DFT results

K6PtF12 (R-3) was studied in DFT (r2SCAN), where its mean Bader charge (K) equals 0.90 e, its mean Bader charge (Pt) equals 2.02 e and its mean Bader charge (F) equals -0.62 e.
Pb3Bi2Po2S4 (R-3m, #166) was studied in r²SCAN+rVV10, where its mean electron effective mass equals 0.12 electron masses.
Na2RuOsO6 (P21/c, #14) was studied in DFT (r2SCAN), where its sizes of spin moments (with spin-orbit coupling, Ru) equals 1.15 μB, its sizes of spin moments (with spin-orbit coupling, Os) equals 0.90 μB and its net spin moment (with spin-orbit coupling) equals 0.13 μB per formula unit.
Within r²SCAN+rVV10, Na3PaGe2Te6 (C2/m, #12) is found to have a computed least direct gap of 1.09 eV and a computed band gap with spin-orbit coupling of 0.87 eV.
SrPt5Al2 (Immm, #71) was studied in DFT (r2SCAN), where its unscreened plasma energy of free electrons equals 4.70 eV, its least unscreened plasma energy over polarisations equals 3.68 eV, its sunlight absorbed by an opaque piece equals 41 %, its daylight through a 10 nm film equals 19 %, its width of hyperbolic range equals 0.00 eV and its mean interband ε2 from 800 to 2500 nm equals 28.
Zr3Cr2Mn7 (R-3m, #166) was studied in DFT (r2SCAN), where its formation energy equals -0.03 eV per atom.
K2Li2SrF7 (C2/m) was studied in DFT (r2SCAN), where its field gradient Vzz (K) equals -0.40 ×10²¹ V/m², its field gradient's asymmetry (K) equals 0.57, its quadrupole coupling size (K) equals 0.585 MHz, its highest NQR line (K) equals 0.308 MHz, its field gradient Vzz (Li) equals 0.073 ×10²¹ V/m² and its field gradient's asymmetry (Li) equals 0.34.
Within r²SCAN+rVV10 shifted to the HSE06 gap, C16H13NO5 (P-1, #2) is found to have a refractive index at 589 nm (at 43° from a) of 1.71, a refractive index at 589 nm (at 21° from c) of 2.02 and a refractive index at 589 nm (at 54° from a) of 2.91.
Y2RhAu3Al4 (P-4m2) was studied in DFT (r2SCAN), where its volume equals 18.9 Å³ per atom.
FrNpF6 (P-1, #2) was studied in r²SCAN+U, where its energy above hull equals 0.0 meV/atom and its density equals 5.92 g/cm³.
Within DFT (r2SCAN), SrCa2Ge4 (Immm) is found to have a volume of 24.9 Å³ per atom.
Within r²SCAN+U, cobalt antimonate (P321, #150) is found to have a mean Bader basin volume (Co) of 8.5 Å³, a mean Bader basin volume (Sb) of 9.0 Å³ and a mean Bader basin volume (O) of 12.0 Å³.